With DSH, we obtain for Ba2Bi2S5 in C2/m a theoretical Eg of 2.3 eV.